DFT results

formula, space group, theory, lowest optical phonon frequency at Γ (imaginary shown as negative) [cm⁻¹]
PbGeS2, No. 38, rVV10, -151.4